Simulation summary

- Ge3F8 (space group P-1), non-spin-polarized: DFT-r2SCAN formation energy -2.38 eV/atom
- ScRbF4 (space group P4/mmm): r2SCAN, of the electrons alone, at long wavelengths refractive index 1.440, birefringence magnitude 0.011
- Bi2CaK4 (space group R-3m): r2SCAN+rVV10 V/N 39.6 Å3/atom
- Pt5Zr2Sc2Li2 (space group I4/mmm): DFT-r2SCAN spectral bandwidth of optical hyperbolicity 0.00 eV, chroma C* 15, lightness index L* 71, a* value 5, b* 15, minimum ħω_p over polarizations 1.95 eV